First-principles data

[DD-r2SCAN] wurtzite gallium mononitride, Mg_Ga-V_N, N↑ − N↓ equivalent to 0 μB at q = +2 and 1 μB at q = +1 (remark: one charge is never the lowest (negative U); such barriers missed their lab check, and real ones can be far lower): classical capture barrier from the configuration-coordinate curves (electron capture at charge +2) = 0.75 eV, Marcus capture barrier (electron capture at charge +2) = 0.79 eV, classical capture barrier from the configuration-coordinate curves (hole capture at charge +1) = 0.01 eV, Marcus capture barrier (hole capture at charge +1) = 0.00 eV
[HISS] zincblende cadmium(II) telluride, Ru_Cd, N↑ − N↓ equivalent to 4 μB at q = 0 and 3 μB at q = -1 (remark: such barriers missed their lab check, and real ones can be far lower): classical capture barrier from the configuration-coordinate curves (electron capture at charge 0) = 0.26 eV, Marcus capture barrier (electron capture at charge 0) = 0.27 eV, Marcus capture barrier (hole capture at charge -1) = 2.47 eV
[r²SCAN] monoclinic ZrO2 in P21/c, As on O's site, on the O site with 4 Zr neighbours at a mean 2.21 Å, net spin 0 μB at charge +5 and 1 μB at charge +4, in a metastable form at charge +5 (remark: it has rearranged away from the named sites; one charge is never the lowest (negative U); an unsure charge correction; the carrier changes its orbital on the way; from an extrapolated curve; such barriers missed their lab check, and real ones can be far lower): classical capture barrier from the configuration-coordinate curves (electron capture at charge +5) = 0.07 eV
[r²SCAN] elemental silicon-I, Ge_Si-Fᵢ, spin state with total moment 1 μB for defect charge 0 and 0 μB for defect charge -1, metastable form of the defect at charge -1 (remark: one charge is never the lowest (negative U); it has rearranged away from the named sites; the pair isn't bound at some charges; one charge would lose its carrier to a band; such barriers missed their lab check, and real ones can be far lower): classical capture barrier from the configuration-coordinate curves (electron capture at charge 0) = 0.12 eV
[DD-r2SCAN] indium gallium zinc oxide in P2/m, No. 10, V_In-V_O, cation-ordered, In site with 6 O neighbours (mean 2.19 Å) and O site with 3 In + 1 Zn neighbours (mean 2.12 Å), moment 1 μB in charge state +2 and 2 μB in charge state +1, metastable configuration at charge +2 (remark: may be a broken-symmetry spin state; one charge is never the lowest (negative U); the carrier's state changes on the way, so the curve is extrapolated; from an extrapolated curve; such barriers missed their lab check, and real ones can be far lower): classical capture barrier from the configuration-coordinate curves (electron capture at charge +2) = 0.88 eV
[DD-r2SCAN] alpha-Al2O3 in R-3c, N on O's site, net spin 1 μB at charge +4 and 0 μB at charge +3 (remark: it has rearranged away from the named sites; the same atoms are lower as another defect; an unsure charge correction; such barriers missed their lab check, and real ones can be far lower): classical capture barrier from the configuration-coordinate curves (hole capture at charge +3) = 0.06 eV, Marcus capture barrier (hole capture at charge +3) = 0.06 eV
[HISS] rutile germanium(IV) oxide, Ni_Ge, N↑ − N↓ equivalent to 1 μB at q = -1 and 2 μB at q = -2 (remark: from an extrapolated curve; such barriers missed their lab check, and real ones can be far lower): classical capture barrier from the configuration-coordinate curves (hole capture at charge -2) = 0.46 eV
[HSE06] HfZrO4 in Pc, C on O's site, on the O site with 1 Hf + 2 Zr neighbours at a mean 2.11 Å, net spin 1 μB at charge +1 and 0 μB at charge 0, in a metastable form at charge +1 (remark: one charge is never the lowest (negative U); such barriers missed their lab check, and real ones can be far lower): classical capture barrier from the configuration-coordinate curves (electron capture at charge +1) = 0.73 eV, Marcus capture barrier (electron capture at charge +1) = 0.53 eV
[DD-r2SCAN] zinc-blende ZnS in F-43m, vacancy of S, net spin 1 μB at charge +1 and 0 μB at charge 0 (remark: one charge is never the lowest (negative U); one vibration describes it poorly; such barriers missed their lab check, and real ones can be far lower): classical capture barrier from the configuration-coordinate curves (electron capture at charge +1) = 0.42 eV, Marcus capture barrier (electron capture at charge +1) = 0.21 eV, Marcus capture barrier (hole capture at charge 0) = 0.01 eV
[DD-r2SCAN] 3C-carborundum, vanadium substituting for Si, N↑ − N↓ equivalent to 1 μB at q = 0 and 2 μB at q = -1 (remark: such barriers missed their lab check, and real ones can be far lower): classical capture barrier from the configuration-coordinate curves (electron capture at charge 0) = 0.01 eV, Marcus capture barrier (electron capture at charge 0) = 0.01 eV, classical capture barrier from the configuration-coordinate curves (hole capture at charge -1) = 2.48 eV, Marcus capture barrier (hole capture at charge -1) = 2.14 eV
[DD-r2SCAN] wurtzite aluminium nitride, Sb_N, N↑ − N↓ equivalent to 0 μB at q = 0 and 1 μB at q = -1 (remark: such barriers missed their lab check, and real ones can be far lower): classical capture barrier from the configuration-coordinate curves (electron capture at charge 0) = 0.11 eV
[DD-r2SCAN] HfSiO4 in I41/amd, Ni on Hf's site, net spin 3 μB at charge -1 and 2 μB at charge -2 (remark: a real capture probably passes through an excited state; from an extrapolated curve; such barriers missed their lab check, and real ones can be far lower): classical capture barrier from the configuration-coordinate curves (hole capture at charge -2) = 0.42 eV
[HSE06] beta-gallium sesquioxide in C2/m, No. 12, K_Ga, Ga site with 6 O ligands, mean bond length 2.00 Å, net spin moment 0 μB when the charge is 0 and 1 μB when it is -1 (remark: a lower electronic state was found; one charge is never the lowest (negative U); the host also self-traps holes; such barriers missed their lab check, and real ones can be far lower): classical capture barrier from the configuration-coordinate curves (hole capture at charge -1) = 0.38 eV
[HSE06] wurtzite zinc monoxide in P6₃mc, No. 186, Pt_Zn, spin state with total moment 0 μB for defect charge 0 and 1 μB for defect charge -1, metastable form of the defect at charge 0 (remark: such barriers missed their lab check, and real ones can be far lower): classical capture barrier from the configuration-coordinate curves (electron capture at charge 0) = 0.11 eV, classical capture barrier from the configuration-coordinate curves (hole capture at charge -1) = 0.96 eV
[HSE06] 2H-tungsten(IV) selenide, V_W, spin state with total moment 2 μB for defect charge 0 and 3 μB for defect charge -1, metastable form of the defect at charge 0 (remark: the spin is unsure; the carrier changes its orbital on the way; from an extrapolated curve; such barriers missed their lab check, and real ones can be far lower): classical capture barrier from the configuration-coordinate curves (hole capture at charge -1) = 0.59 eV
[r²SCAN] B1 magnesium monoxide, Rh_Mg, N↑ − N↓ equivalent to 1 μB at q = 0 and 2 μB at q = -1 (remark: such barriers missed their lab check, and real ones can be far lower): classical capture barrier from the configuration-coordinate curves (electron capture at charge 0) = 0.03 eV, Marcus capture barrier (electron capture at charge 0) = 0.05 eV, Marcus capture barrier (hole capture at charge -1) = 0.82 eV
[HISS] zincblende boron nitride, Fe_B, spin state with total moment 0 μB for defect charge +1 and 1 μB for defect charge 0, metastable form of the defect at charge 0 (remark: a lower electronic state was found; such barriers missed their lab check, and real ones can be far lower): classical capture barrier from the configuration-coordinate curves (hole capture at charge 0) = 0.95 eV, Marcus capture barrier (hole capture at charge 0) = 0.82 eV
[HISS] monoclinic hafnium(IV) oxide in P2₁/c, No. 14, Sc_Hf-V_O, O site with 4 Hf ligands, mean bond length 2.20 Å, net spin moment 0 μB when the charge is -1 and 1 μB when it is -2 (remark: the pair isn't bound at some charges; such barriers missed their lab check, and real ones can be far lower): classical capture barrier from the configuration-coordinate curves (electron capture at charge -1) = 0.09 eV
[DD-r2SCAN] cubic Sc2O3 in Ia-3, Al on Sc's site, on the Sc site with 6 O neighbours at a mean 2.12 Å, net spin 1 μB at charge +1 and 0 μB at charge 0, in a metastable form at charge +1 (remark: from an extrapolated curve; such barriers missed their lab check, and real ones can be far lower): classical capture barrier from the configuration-coordinate curves (hole capture at charge 0) = 0.02 eV, Marcus capture barrier (hole capture at charge 0) = 0.04 eV
[HISS] zinc-blende InP in F-43m, P on In's site, net spin 1 μB at charge +1 and 0 μB at charge 0, in a metastable form at charge 0 (remark: from an extrapolated curve; such barriers missed their lab check, and real ones can be far lower): classical capture barrier from the configuration-coordinate curves (electron capture at charge +1) = 0.03 eV
[HISS] diamond-cubic germanium, B_Ge-N_Ge, N↑ − N↓ equivalent to 2 μB at q = -2 and 1 μB at q = -3 (remark: one charge is never the lowest (negative U); the spin is unsure; it has rearranged away from the named sites; the pair isn't bound at some charges; from an extrapolated curve; such barriers missed their lab check, and real ones can be far lower): classical capture barrier from the configuration-coordinate curves (hole capture at charge -3) = 0.48 eV
[HISS] cubic Y2O3 in Ia-3, F on O's site, net spin 1 μB at charge 0 and 0 μB at charge -1, in a metastable form at charge -1 (remark: a lower electronic state was found; such barriers missed their lab check, and real ones can be far lower): classical capture barrier from the configuration-coordinate curves (electron capture at charge 0) = 0.16 eV, Marcus capture barrier (electron capture at charge 0) = 0.15 eV
[HISS] α-quartz SiO2 in P3221, interstitial B, net spin 0 μB at charge +1 and 1 μB at charge 0, in a metastable form at charge 0 (remark: one charge is never the lowest (negative U); from an extrapolated curve; such barriers missed their lab check, and real ones can be far lower): classical capture barrier from the configuration-coordinate curves (electron capture at charge +1) = 0.02 eV, Marcus capture barrier (electron capture at charge +1) = 0.02 eV